Calculated properties

protolytic cleavage of a ligand from TaBr5 by HN(CH3)2 yielding Ta(N(CH3)2)Br4 and HBr in the gas phase by r2SCAN-D4//ωB97X-D3(BJ) (remark: the same calculation in ωB97M-V missed its lab check on activation energies; part of the path wasn't followed, so the barrier may be higher) => enthalpy of the singlet transition state relative to the separated reactants at 298 K 25.3 kJ mol⁻¹
amorphous InGaZnO4 (cooled at 270 K/ps), O atom (neighbours Ga at 1.85 Å (which has 2 O), Ga at 1.92 Å (5 O), In at 2.16 Å (6 O); 2.54 Å from the defect) at an O vacancy with one H 2.7 Å away (charge -1; as H on metal; the missing O was bonded to 1 In, 1 Ga and 1 Zn; the metals nearest to the vacant site are In at 1.3 Å, Ga at 1.6 Å, Zn at 2.7 Å, In at 3.1 Å and Ga at 3.4 Å) by HSE06 on r2SCAN geometries (remark: such values missed their lab check; a learned potential made the glass; metals trap two of the electrons, and in HSE06 such forms are almost never as stable as charge +1; the sign means little, as η is near 1) => ¹⁷O quadrupole coupling C_Q (eQV_zz/h) 4.49 MHz, electric field gradient asymmetry parameter 0.88
gaseous IrF(CO)2, name: dicarbonylfluoroiridium by binary-encounter-Bethe (BEB) theory on G0W0 levels//ωB97X-D3(BJ) (remark: not checked against measurements) => 10 eV total electron ionisation (EI) cross-section 0.0415 Å², 12 eV total electron ionisation (EI) cross-section 0.523 Å², 15 eV total electron ionisation (EI) cross-section 1.54 Å², 20 eV total electron ionisation (EI) cross-section 3.78 Å², 30 eV total electron ionisation (EI) cross-section 7.69 Å², 50 eV total electron ionisation (EI) cross-section 11.3 Å²
β-Si3N4(10-10) with NH2 and NH coverages of 4.5 and 4.5 nm⁻², etch step (*N)2Si(OH)2 + H2O(g) + H2O(g) → (*N)Si(OH)3 + *NH + H2O(g) (H2O breaking the Si-N back bond, with a second H2O as the proton's relay; once the site has reacted with 1 H2O), 1.32 nm² supercell by r2SCAN+rVV10 => position of the slab's highest occupied electronic level after the step and loss of any gaseous product (vacuum level set to zero) -4.95 eV, lowest unoccupied energy level of the slab relative to vacuum after the reaction step and removal of any gaseous product -0.77 eV, Δμ per cell along the outward normal (final minus initial surface, any gaseous product removed) 0.17 e Å
hydroxylated α-cristobalite SiO2(101) (single silanols, 4.9 OH/nm²), reaction O-InMe2* + MeNH2 → O-InMe(NHMe)* + CH4 (co-reactant's ligand exchange; following O-H* + InMe3 → O-InMe2* + CH4; the grafted In is bonded to one O and one OH of the surface), 1.63 nm² surface cell by r2SCAN+rVV10 (remark: charges from the smooth valence density) => Bader partial charge q of the O reaction center in the transition state -1.50 e, Bader partial charge q of the In reaction center in the transition state 1.60 e, Bader partial charge q of the C reaction center in the transition state -0.41 e, Bader partial charge q of the N reaction center in the transition state -1.27 e
interstitial H near the interface of Al2O3 on In-terminated InAs(001), 1.0 Å into the InAs from interface 2, the lower cation-terminated (001) face of InAs against Al2O3, bonded to 1 O at charge +1, bonded to 1 In at charge -1 by DFT-HSE06 (remark: one site in one model) => net spin magnetic moment in charge state +1 0.00 μB, shortest bond distance from the H atom, to a neighbouring O, charge state +1 0.963 angstrom, IAO charge of the H atom, charge state +1 0.35 e
clean Si(001)-2×1 with a lateral cell of four dimers, neutral Bi atom on Si's site, surface cell area 1.18 nm² by r2SCAN+rVV10 (remark: this method missed its lab check) => energy change on moving the atom from the ninth layer to the top layer -2.28 eV, E_seg(9→2), negative = favourable -0.76 eV, ΔE_seg (L9 → L3, trough site between dimer rows), <0 favourable -0.62 eV, segregation energy from the ninth to the fourth atomic layer (between the dimer rows), negative if favourable -0.54 eV, ΔE_seg (L9 → L6), <0 favourable -0.23 eV
Ni(iPr-amd)2 adsorbed on Al/Ni-terminated NiAl(110) precovered with 2.4 CH3 per nm², 1.64 nm² cell, iPr-amd: N,N'-diisopropylacetamidinate by r2SCAN+rVV10//rev-vdW-DF2 (remark: the same calculation in rev-vdW-DF2 missed its lab check on clean surfaces) => E_ads (negative if bound) -2.56 eV
a 4-layer stack of MoSi2N4 in AbBcBbA CaAbAaC AbBcBbA BcCaCcB stacking, sites lettered from the bottom, anions in capitals by rev-vdW-DF2 with spin-orbit coupling (remark: not checked against measurements) => CBM weight on layer 1 from the bottom 0.00 %, CBM weight on layer 2 from the bottom 0.00 %, CBM weight on layer 3 from the bottom 0.00 %, CBM weight on layer 4 from the bottom 100 %
clausthalite (PbSe), Sn replacing Se (Sn_Se), chemical potentials referenced to the elemental phases by DFT-HSE06 (remark: not checked against measurements) => charge-state +4 formation energy (EF at the VB maximum) 1.69 eV
the reaction Cu(hfac)(cod)* → Cu(cyclo[CCH2CH2CHCHCH2CH2CH])(hfac)* + H* on Al-terminated θ-CuAl2(001) precovered with 13.7 H per nm², 1.83 nm² cell, cod: 1,5-cyclooctadiene, hfac: hexafluoroacetylacetonate by r2SCAN+rVV10//rev-vdW-DF2 (remark: the same calculation in rev-vdW-DF2 missed its lab check on clean surfaces' barriers; the barrier may be too high, as the path starts above the reactants' lowest state; the surface itself rearranges; the layer rearranges into a higher form than its reference, and a lower one may exist; may include a further rebuilding of the surface; a lower path, on which other bonds change too, may exist; it binds differently on the clean surface) => difference in gas-referenced transition-state energy between the covered and clean surfaces (covered − clean) 1.47 eV
AuAl2 (space group Fm-3m), Ti migration by the vacancy mechanism, on Al's site, paired with a vacancy of Al by PBEsol on r2SCAN geometries (remark: not checked against measurements) => solute–vacancy binding energy (positive = attractive) 0.04 eV
corundum (Al2O3), vanadium replacing Al, charge state 0, 2 unpaired spins by DFT-r2SCAN => interatomic separation r(V-O) for the 3 O atoms closest to V 1.94 angstrom, V–O stretching force constant for the 3 nearest O neighbors 8.7 eV/Å², V–O distance (4th to 6th nearest O atoms) 2.04 angstrom, V–O stretching force constant for the 4th to 6th nearest O atoms 5.6 eV/Å²
3C-SiC (space group F-43m), B on Si's site next to C on Si's site, 3C polytype, charge 0, Cs symmetry, atom: the defect's C, with 4 C as neighbours by DFT-r2SCAN => ωE (stiffest axis, all other atoms clamped) 765 cm⁻¹, second-highest vibrational wavenumber from the single-atom partial Hessian (all other atoms frozen) 689 cm⁻¹, Einstein wavenumber along the softest principal axis (all other atoms fixed) 623 cm⁻¹
baddeleyite-type HfO2, C–S defect pair (C_O–S_O), charge +1, spin 1/2, on the O site with 3 Hf at a mean 2.08 Å and the O site with 3 Hf at a mean 2.08 Å, about C1 symmetry, nucleus: O with 3 Hf at 2.04 to 2.27 Å, 2.71 Å from the atom with the most spin by DFT-HSE06 => isotropic ¹⁷O hyperfine constant A_iso -7.13 MHz, ¹⁷O dipolar hyperfine coupling T (A∥ = a_iso + 2T) -5.25 MHz, ¹⁷O quadrupole coupling constant 1.04 MHz, asymmetry parameter η 0.34, atomic spin population (Voronoi partitioning) 0.035 electrons, l = 0 projected spin population in the atom's PAW sphere 0.001 electrons
bare Pt(111) substrate, ordered monolayer of the amine C6H7N (R-NH2 → RNH2*, R = phenyl), coverage 3.75 molecules nm⁻², 1 per surface cell by optB88-vdW on rev-vdW-DF2 geometries (remark: not checked against measurements) => average reaction energy per adsorbate (uncoated surface and gas as reference, negative = favourable) -1.31 eV
the gas-phase ion-pair formation e⁻ + Mg(EtCp)(NH2) → Mg(EtCp)⁺ + NH2⁻ + e⁻ by PBE0-D3(BJ)//ωB97X-D3(BJ) (remark: not checked against measurements) => 0 K thermochemical threshold energy 9.30 eV
WN (space group Pm-3m), Re on W's site by optB86b-vdW on r2SCAN geometries (remark: not checked against measurements) => solution energy of Re relative to bulk Re and bulk W 0.75 eV
hexagonal TiB2 (titanium boride) (space group No. 191), Cl bound to the Ti vacancy by RPBE on rescaled r2SCAN geometries (remark: not checked against measurements) => log10 of the vacancy concentration per host atom required to trap 50% of the Cl at 100 °C -89.9, log10 of the vacancy concentration per host atom required to trap 50% of the Cl at 400 °C -50.5, log10 of the vacancy concentration per host atom required to trap 50% of the Cl at 800 °C -32.2
Mo(110), with half a layer of O in threefold hollows (2×1), surface Mo atom (bonded to 2 O and 10 Mo, and to Mo of the adsorbate; 1.2 Å below the adsorbate-free surface's top heavy atom) beside the adsorbed product of the step MoO2Cl2 → MoO2Cl* + Cl*, coverage 0.89 per nm² by r2SCAN+rVV10 (remark: the product may have lower forms) => length of the shortest molybdenum–oxygen bond 2.05 angstrom, maximum bond distance r_max(Mo–O) 2.09 angstrom, d_min(Mo–Mo) 2.65 angstrom, max. Mo-Mo bond distance 3.23 angstrom, Mo–Mo(adsorbate) bond length 2.57 angstrom
beta-Ga2O3 (space group No. 12), Al–Ti defect pair (Al_Ga–Ti_Ga), charge 0, spin 1/2, on the Ga site with 6 O at a mean 2.00 Å and the Ga site with 6 O at a mean 2.00 Å, about C1 symmetry, nucleus: Ti with 6 O at 1.96 to 2.15 Å, part of the defect and with the most spin by r2SCAN on HSE06 geometries (remark: transition-metal guests' couplings missed their lab check; the orbital term is left out, and may be large; in a test radical the isotropic part was over 25% off the all-electron value) => axial component of the ⁴⁷Ti hyperfine tensor, (A∥ − a_iso)/2 15.7 MHz
monoclinic ZrO2 (space group No. 14), Sc–H defect pair (Sc_Zr–H_i), charge +1, spin 1/2, about C1 symmetry, nucleus: H with 1 O at 0.98 Å and 1 Sc at 2.28 Å, part of the defect, 2.66 Å from the atom with the most spin by DD-PBE0 on HSE06 geometries (remark: a lower, rearranged state exists) => isotropic component of the ¹H hyperfine tensor 0.27 MHz, electron–nuclear dipolar coupling A_dip of ¹H (A∥ = A_iso + 2A_dip) 2.99 MHz, atomic spin population (Voronoi partitioning) -0.001 electrons
otherwise bare InN(10-10), reaction In(CH3)3(g) + NH2* → NH(In(CH3)2)* + CH4(g) (exchange with a surface group; the two bonds swap partners) at a surface In atom, H on an adjacent N, 1.61 nm² surface cell by rev-vdW-DF2//r2SCAN+rVV10 (remark: not checked against measurements; other bonds change too; the surface rearranged as it relaxed) => E_rxn (separated products vs. separated reactants) -1.60 eV, ΔE_rxn from the separated reactants to the adsorbed products, prior to desorption -1.79 eV, energy of desorption of the gaseous product 0.18 eV
hydrogen interstitial (H_i) in a-In-Ga-Sn-O with In:Ga:Sn = 4:1:1, Δμ = 0 relative to ½H2, EF = CBM, sample 2 with 155 atoms by DD-PBE0 (remark: a learned potential made the glass; not checked against measurements) => defect formation energy at the lowest-energy site, q = +1 -1.16 eV, formation energy E_f at the most favorable site for charge -1, with the -1 state restricted to the hydride 0.44 eV